the gas-phase dissociative electron attachment e⁻ + SiO(OH) → SiO + OH⁻ was studied in B2GP-PLYP-D3(BJ)//ωB97X-D3(BJ) (remark: not checked against measurements), where its thermochemical threshold at 0 K equals 0.86 eV. ion-pair production in the gas phase (e + VO2(OH) → VO2⁺ + OH⁻ + e) was studied in ωB97M-V//ωB97X-D3(BJ) (remark: not checked against measurements), where its thermochemical threshold at 0 K equals 11.52 eV. Within CCSD(T)//ωB97X-D3(BJ), the gas-phase EI fragmentation pathway ZrOI + e⁻ → ZrI + O⁺ + 2e⁻ (remark: not checked against measurements; a large triples correction; a ground state's spin is unsure) is found to have a thermochemical threshold at 0 K of 21.58 eV. Within ωB97M-V//ωB97X-D3(BJ), the gas-phase dissociative electron attachment e⁻ + Ga(hfac) → Ga + hfac⁻ (hfac: hexafluoroacetylacetonato) (remark: not checked against measurements) is found to have a thermochemical threshold at 0 K of 0.58 eV. Within CCSD(T)//ωB97X-D3(BJ), electron-attachment-induced dissociation of gaseous SiCl into Si⁻ and a neutral chlorine atom (remark: not checked against measurements) is found to have a thermochemical threshold at 0 K of 2.92 eV. the gas-phase ion-pair formation e⁻ + SiCl2(OSiH3) → SiCl(OSiH3)⁺ + Cl⁻ + e⁻ was studied in B2GP-PLYP-D3(BJ)//ωB97X-D3(BJ) (remark: not checked against measurements), where its thermochemical threshold at 0 K equals 8.24 eV. Within B2GP-PLYP-D3(BJ)//ωB97X-D3(BJ), the electron-attachment-induced cleavage of vapor-phase YBr2(NH2) into neutral YBr(NH2) and the atomic bromine anion (remark: not checked against measurements) is found to have a thermochemical threshold at 0 K of 1.50 eV. the gas-phase dissociative ionization e⁻ + BiPh3 → BiPh2⁺ + Ph + 2 e⁻ was studied in ωB97M-V//ωB97X-D3(BJ) (remark: not checked against measurements), where its thermochemical threshold at 0 K equals 9.43 eV. Within ωB97M-V//ωB97X-D3(BJ), the gas-phase EI fragmentation pathway InOF + e⁻ → InF + O⁺ + 2e⁻ (remark: not checked against measurements) is found to have a thermochemical threshold at 0 K of 15.67 eV. Within B2GP-PLYP-D3(BJ)//ωB97X-D3(BJ), the gas-phase dissociative ionization e⁻ + AlMe2(hfac) → AlMe(hfac)⁺ + CH3 + 2 e⁻ (hfac: hexafluoroacetylacetonato) (remark: not checked against measurements) is found to have a thermochemical threshold at 0 K of 9.48 eV. the gas-phase ion-pair formation e⁻ + GeFCl3 → GeCl3⁺ + F⁻ + e⁻ was studied in B2GP-PLYP-D3(BJ)//ωB97X-D3(BJ) (remark: not checked against measurements), where its thermochemical threshold at 0 K equals 10.19 eV. the gas-phase dissociative ionization e⁻ + (SiMeCl2)2 → CH3SiClSiCl2CH3 + Cl⁺ + 2 e⁻ (parent molecule: 1,1,2,2-tetrachloro-1,2-dimethyldisilane) was studied in CCSD(T)//ωB97X-D3(BJ) (remark: not checked against measurements), where its thermochemical threshold at 0 K equals 17.62 eV. the gas-phase dissociative electron attachment e⁻ + In(MeCp)Me → In(MeCp) + CH3⁻ was studied in B2GP-PLYP-D3(BJ)//ωB97X-D3(BJ) (remark: not checked against measurements), where its thermochemical threshold at 0 K equals 0.18 eV. Within ωB97M-V//ωB97X-D3(BJ), the gas-phase dissociative ionization e⁻ + RuCpH → RuCp + H⁺ + 2 e⁻ (remark: not checked against measurements) is found to have a thermochemical threshold at 0 K of 16.61 eV. the gas-phase ion-pair formation e⁻ + As(iPr)Cl2 → AsCl2⁻ + iPr⁺ + e⁻ was studied in B2GP-PLYP-D3(BJ)//ωB97X-D3(BJ) (remark: not checked against measurements; a ground state's spin is unsure), where its thermochemical threshold at 0 K equals 8.13 eV. Within PBE0-D3(BJ)//ωB97X-D3(BJ), the gas-phase dissociative ionization e⁻ + ZnCl(dmae) → Zn(dmae)⁺ + Cl + 2 e⁻ (dmae: 2-dimethylaminoethoxo) (remark: not checked against measurements) is found to have a thermochemical threshold at 0 K of 11.25 eV. dissociative electron ionisation of an isolated SeCl(NH2) molecule into SeCl⁺, neutral NH2 and 2 outgoing electrons was studied in ωB97M-V//ωB97X-D3(BJ) (remark: not checked against measurements), where its thermochemical threshold at 0 K equals 11.91 eV. the reaction LaCl2I(g) + e⁻ → LaClI⁻(g) + Cl(g) was studied in B2GP-PLYP-D3(BJ)//ωB97X-D3(BJ) (remark: not checked against measurements), where its thermochemical threshold at 0 K equals 3.82 eV. Within ωB97M-V//ωB97X-D3(BJ), dissociative electron ionisation of an isolated Mg(CF3)2 molecule into Mg(CF3)⁺, neutral CF3 and 2 outgoing electrons (remark: not checked against measurements) is found to have a thermochemical threshold at 0 K of 10.33 eV. Within B2GP-PLYP-D3(BJ)//ωB97X-D3(BJ), the gas-phase dissociative electron attachment e⁻ + ZnCl(NEt2) → Zn(NEt2)⁻ + Cl (remark: not checked against measurements) is found to have a thermochemical threshold at 0 K of 3.33 eV. the gas-phase dissociative ionization e⁻ + GaF3(C2H4) → GaF3 + C2H4⁺ + 2 e⁻ was studied in r²SCAN-D4//ωB97X-D3(BJ) (remark: not checked against measurements), where its thermochemical threshold at 0 K equals 10.94 eV. Within ωB97M-V//ωB97X-D3(BJ), the reaction SbF2Br(g) + e⁻ → SbF2⁻(g) + Br(g) (remark: not checked against measurements) is found to have a thermochemical threshold at 0 K of 1.52 eV. the gas-phase dissociative ionization e⁻ + RuMeCl3 → RuMeCl2⁺ + Cl + 2 e⁻ was studied in CCSD(T)//ωB97X-D3(BJ) (remark: not checked against measurements; some of this molecule's thresholds have a large triples correction; a ground state's spin is unsure), where its thermochemical threshold at 0 K equals 11.68 eV. Within ωB97M-V//ωB97X-D3(BJ), the gas-phase dissociative electron attachment e⁻ + GeH2(CO) → GeH(CO)⁻ + H (remark: not checked against measurements) is found to have a thermochemical threshold at 0 K of 1.50 eV.